Simulation summary

CaLaAuCu (space group F-43m) was studied in PBEsol, where its lowest optical-branch frequency at the BZ center (negative for an imaginary mode) equals 55.25 cm-1, its electron-phonon coupling constant λ equals 0.532 and its electronic mean free path ℓ at 300 K equals 4.728 nm.
Within r2SCAN, R-niobium pentoxide (-1% uniaxial deformation along [001]) is found to have a strain energy Es of 0.952 meV/atom and a σ (uniaxial, tension positive) of -2.234 GPa.
In4AsBi3 (space group Pmm2) was studied in SevenNet-l3i5 (machine-learned potential), where its ΔEf equals -0.02 eV per atom.
the strontium vanadium oxide SrVO2 (space group R-3m) was studied in PBEsol+SOC (remark: not the ground state), where its magnetic moment equals 0.70 Bohr magnetons per atom.
the cadmium tin telluride Cd3Sn2Te5 (space group C2/m) was studied in r2SCAN, where its avg. NN distance at the Cd site (6 neighbors) equals 3.074 Å.
Within BLYP, the barium mercury phosphide Ba2HgP2 (space group I4/mmm) is found to have a direction-averaged hole mass mh (harmonic mean) of 0.452 m0, a C11 of 54.21 GPa, a C12 of 19.10 GPa, a C13 of 7.63 GPa and a C33 of 66.91 GPa.
Within r2SCAN, Ba4SSe3 (space group Pmmm) is found to have a V/N of 35.8 Å³/atom.
Within PBEsol, the magnesium copper telluride MgCu2Te2 (space group R-3m) (remark: doubtful) is found to have a static dielectric constant of 17.4.
Within r2SCAN, Ga5InP4As2 (space group P3m1) (constrained to the InAl5P4As2 lattice) is found to have an average nearest-neighbour interatomic distance of 2.405 Å and an avg. NN distance at the Ga site (4 neighbors) of 2.411 Å.
Within r2SCAN, Hg5CdS2Se4 (space group P1) (remark: without LO-TO splitting) is found to have a highest phonon wavenumber at q = 0 (without LO–TO splitting) of 263 cm-1.
the titanium vanadium palladium germanide Ti2VPd3Ge3 (space group Amm2) was studied in r²SCAN+SOC (remark: not the ground state; doubtful), where its V/N equals 15.2 Å³/atom.
Within r²SCAN-L, VAuAl intermetallic (space group P63/mmc) (remark: not the ground state) is found to have a DOS near EF (about ±0.2 eV) of 0.581 states/eV per atom, a degree of spin polarisation around EF of 39.56 % and a largest local spin magnetic moment μ_spin of 2.188 μ_B.
MoNbSeTe3 (space group P3m1) ((0001) biaxial strain, ε = +3%) was studied in optB86b-vdW, where its calculated band gap equals 0.00 eV.
TiIrCoAl intermetallic (space group F-43m) (pressurized to 8 GPa) was studied in WC, where its magnetic moment equals 0.25 Bohr magnetons per atom.
Within vdW-DF3-opt1, In3Zn3Co3Zr2Hf (space group Imm2) is found to have a calculated band gap of 0.00 eV.
Within r2SCAN, AuGaS2 (space group R-3m) is found to have a ΔEf of -0.50 eV per atom.